DFT results

1. dimerized Si(100) (2×1) with a monolayer of H, one on each dimer atom, F atom (bonded to Si of the surface; one of 2 alike) of reacted F2 (split into 2 × F (on Si)), adsorbate coverage of 0.85 per nm²: PBEsol ΔSCF on r2SCAN+rVV10 geometries (remark: other products may be lower) core-level F 1s binding energy (from the vacuum level of the adsorbate-free surface, calibrated to one measured line) 690.63 eV
2. dissociation of adsorbed AlCl₃F into AlCl₃* and F* on Al-terminated Al₃Ta(110): r2SCAN+rVV10//rev-vdW-DF2 (remark: the same calculation in rev-vdW-DF2 missed its lab check) activation barrier from the adsorbed reactant 0.40 eV
3. loss of one H atom from adsorbed CH₃CHNCH₃ to the Ru(101̄1) surface, leaving CH₃CNCH₃* and H*: RPBE//rev-vdW-DF2 (remark: not checked against measurements) reaction energy (each species adsorbed separately) -0.69 eV
4. Ni(dmap) adsorbed on Si-terminated NiSi2(111), dmap: 1-dimethylamino-2-propoxide: RPBE//rev-vdW-DF2 (remark: the same calculation in rev-vdW-DF2 missed its lab check) formation energy (against Ni(s), CH4(g), H2O(g), NH3(g) and H2(g)) 4.48 eV
5. zinc-blende AlP [F-43m], As on Al's site, neutral, 1e20 defects/cm³: r2SCAN + T-matrix and Boltzmann transport (remark: this method missed its lab check) mean phonon-defect scattering rate from the force-constant change alone (1 THz) 1.0 ns⁻¹, mean phonon-defect scattering rate from the force-constant change alone (1.5 THz) 6.7 ns⁻¹, mean phonon-defect scattering rate from the force-constant change alone (2 THz) 35 ns⁻¹, mean phonon-defect scattering rate from the force-constant change alone (3 THz) 260 ns⁻¹, mean phonon-defect scattering rate from the force-constant change alone (4 THz) 110 ns⁻¹, mean phonon-defect scattering rate from the force-constant change alone (6 THz) 47 ns⁻¹
6. rupture of the silicon-silicon bond in SiH(OSiH₃)₂-SiH₃ (a molecular model of native oxide on Si) on attack by the HF₂⁻ ion in water, 3 additional explicit H₂O, etchant at 1 mol L⁻¹, associative reaction path: LC-ωPBE-D3(BJ)/SMD//B3LYP-D4 (remark: this method missed its lab check) Gibbs energy of the reactant complex relative to the separated reactants (25 °C) 39.6 kJ/mol, Gibbs energy of the first intermediate relative to the separated reactants (adduct, 25 °C) 37.7 kJ/mol, Gibbs energy of the second intermediate relative to the separated reactants (with the bond broken and a new group on the center, 25 °C) 65.8 kJ/mol, Gibbs energy of the third transition state relative to the separated reactants (2 H transfers, 25 °C) 71.9 kJ/mol, Gibbs energy of the product complex relative to the separated reactants (25 °C) -102.9 kJ/mol
7. β-Si3N4(0001) with 6.0 Si-H and 6.0 NH per nm², reaction Si-H* + HfCl4 → Si-Cl* + HfHCl3, 1.50 nm² cell, gas at 10 Pa: transition-state theory on HSE06-D3(BJ)//r2SCAN+rVV10 (remark: r2SCAN+rVV10 missed its lab check on sticking probabilities) Arrhenius activation energy of the reaction from the adsorbed state (250 °C) 1.54 eV, log10 of the rate constant of the reaction from the adsorbed state in s⁻¹ (250 °C) -3.5, log10 of the reverse rate constant in s⁻¹ (250 °C) 5.6, log10 of the reaction probability per collision (250 °C) -12.3
8. ZrO₂:(Lu,Ta) in the polar Pca2₁ phase, on 3.12% and 3.12% of cation sites respectively, mechanically free, single Zr₃₀LuTaO₆₄ SQS, monodomain, long axis as 1, polarization as 3, sign of P taken from the fluorite reference: r2SCAN+rVV10 (remark: not checked against measurements) elastic constant C11 372 GPa, elastic constant C22 386 GPa, elastic constant C33 372 GPa, elastic constant C23 125 GPa, elastic constant C13 109 GPa, elastic constant C12 145 GPa
9. surface step SiCl₃OC(CH₃)(CHC(CH₃)(O))* → acac* + SiCl₃* on the Co/Si-terminated CoSi(100) surface, acac: acetylacetonate: r2SCAN+rVV10//rev-vdW-DF2 (remark: not checked against measurements; a lower, chelated state may have been missed; the slab's lower magnetic state isn't used) reaction energy (each species adsorbed separately) -0.57 eV
10. H⁺-consuming complexation of aqueous [Hf(OH)₄(H₂O)₂] by H₂PO₂⁻ yielding [Hf(H₂PO₂)(OH)₃(H₂O)₂] and H₂O, ligand, in any protonation state: hypophosphite: PBE0-D3(BJ)/SMD//B3LYP-D4 with 12 explicit outer waters (remark: not checked against measurements, and ωB97M-V/SMD's mean absolute error on binding constants is 1.8 log units) log10 of the equilibrium constant at 25 °C 7.0
11. an O vacancy in a stack of amorphous Al2O3 between TiN(001) electrodes, 7.1 Å from the electrode's outer plane at interface 1, in the amorphous Al2O3, at a site bonded to 3 Al, 8.6×10¹³ per cm²: LAK (remark: one site in one model; another charge is nearly as low) charge state at the electrode's Fermi level 0.00 e, number of Bader electrons that the electrode gains from the defect -0.09
12. As in place of one N atom in the top plane of the N-terminated ε-TaN(10-11) surface, off-site relaxation of As: rev-vdW-DF2 (remark: this method missed its lab check on pure metals; metastable, as the impurity lies lower away from the site) substitution energy (As taken from gaseous AsH3 minus 3/2 H2, N returned to gaseous NH3 minus 3/2 H2) -0.43 eV, segregation energy (from the like site 4.8 Å deep, negative if this site is favored) -5.10 eV
13. amorphous ternary oxide containing indium and zinc in a mole ratio of 1 to 1, Zn atom (bonded to 4 O at 1.93 to 2.02 Å) (the higher in coupling of 2 such), quenched sample no. 1, free of defects: r2SCAN with semicore states (remark: such values missed their lab check; a learned potential made the glass) quadrupole coupling C_Q of ⁶⁷Zn 15.5 MHz
14. reaction Al(N(CH3)2)* + H* → Al* + HN(CH3)2* on Al-terminated Al3Ti(110): harmonic transition-state theory on optB88-vdW//rev-vdW-DF2 (remark: the same calculation in rev-vdW-DF2 missed its lab check on barriers; the saddle is only one stage's, and another may be higher; DFT didn't follow the whole path) log10 of the backward rate constant in s⁻¹ (300 °C, per site at unit coverages) 3.7
15. pristine Ru(0001) compared to a-SiO₂ with a surface OH density of 4.1 per nm², initial uptake of tricarbonyl(trimethylenemethane)ruthenium after the inhibitor benzaldehyde (100 Pa; a full layer wherever it stays), precursor partial pressure 10 Pa: transition-state theory on r2SCAN+rVV10 (no better than guessing on published processes) (remark: this method missed its lab check on sticking probabilities; first steps on ideal surfaces, not a film's selectivity; one patch of a glass that a learned potential made; the reference surface relaxed to a lower form; the slab has a lower form; this approach missed its lab check on selectivity; uptake on Ru(0001) may be too high) log10 of the uptake rate on Ru(0001) over that on SiO2 (150 °C) -9.9
16. gas-phase reaction AlCp → Al + Cp: PBE0-D3(BJ) (remark: not checked against measurements) reaction enthalpy at 298 K 391.4 kJ/mol, reaction entropy at 298 K and 1 bar 160 J/(mol K)
17. Ir [Fm-3m], He trapped at a vacancy, He next to 12 Ir: r²SCAN Bader charge of He -0.09 e, Bader volume of He 4.8 Å³
18. gaseous NbF4: ωB97M-V//PBE0-D3(BJ) ground-state spin multiplicity 2
19. the gas-phase ligand exchange Nb((CH3)3CN)(N(CH3)2)3 + AlH3 → NbH((CH3)3CN)(N(CH3)2)2 + AlH2(N(CH3)2): transition-state theory with Eckart tunneling on ωB97M-V//ωB97X-D3(BJ) (remark: not checked against measurements; in ωB97M-V at 300 °C it's limited by collisions, so only an upper bound; overstated, as the saddle lies below the reactants; the pair may be trapped as a complex) log10 of the reaction probability per collision (100 °C, high-pressure limit) 0.0, log10 of the reaction probability per collision (200 °C, high-pressure limit) 0.0, log10 of the reaction probability per collision (300 °C, high-pressure limit) 0.0, log10 of the reaction probability per collision (400 °C, high-pressure limit) 0.0
20. gaseous CCl⁺, singlet, cation of: chloromethylidyne radical: ωB97X-D3(BJ) zero-point energy 0.076 eV, harmonic wavenumber 1231 cm-1
21. amorphous Al₂O₃ with 7.2 OH per 100 Å² of surface, H2 adsorbed on a full inhibitor layer of pivalic acid (bound by tBuCOOH + OH* → C5H9O2* + H2O; 3.6 per nm²), cell footprint 1.11 nm²: transition-state theory on rev-vdW-DF2//r2SCAN+rVV10 (remark: r2SCAN+rVV10 missed its lab check on layers' densities and losses; one patch of a glass that a learned potential made; the slab has a lower form) log10 of the rate constant of molecular desorption in s⁻¹ (150 °C) 12.4, log10 of the rate constant of molecular desorption in s⁻¹ (250 °C) 12.3, log10 of the rate constant of molecular desorption in s⁻¹ (350 °C) 12.3, log10 of the rate constant of molecular desorption in s⁻¹ (450 °C) 12.2
22. titanium monosilicide [Pnma], Ti_Si center: RPBE + defect scattering theory (remark: not checked against measurements; only the initial slope, as a whole at.% may add far less; it's magnetic in only some functionals) residual resistivity in the dilute limit (averaged over directions) 158 μΩ cm per at.%
23. the aqueous cleavage of the In-O bond of In(OH)2(H2O)-OIn(OH)2(H2O) (a cluster model of In2O3) by H2PO4⁻, 3 further explicit waters, etchant at 1 mol/L, a path on which the metal first binds the new group: PBE0-D3(BJ)/SMD//B3LYP-D4 (remark: this method missed its lab check; the metal has fewer neighbors than in many solids, so may react far more easily than its film; the metal may hold too few waters; ωB97M-V's barriers on metals are below measured ones; forms with a further bridge, which can be much lower, were left out) Gibbs energy barrier at 25 °C (largest rise from the reactants or any minimum reached first) 43.3 kJ/mol, log10 of the Eyring rate per bond in s⁻¹ (25 °C, 1 mol/L of etchant) 5.2
24. isolated neutral K–Ta atom pair, ΔE = E_pair − ΣE_atom, lowest electronic state identified: scalar-relativistic CCSD(T) (remark: not checked against measurements; lacks spin-orbit coupling, which matters here) interaction energy (1 Å apart) 144.7 eV, interaction energy (1.1 Å apart) 95.10 eV, interaction energy (1.2 Å apart) 63.80 eV, interaction energy (1.3 Å apart) 43.14 eV, interaction energy (1.4 Å apart) 29.35 eV, interaction energy (1.5 Å apart) 20.00 eV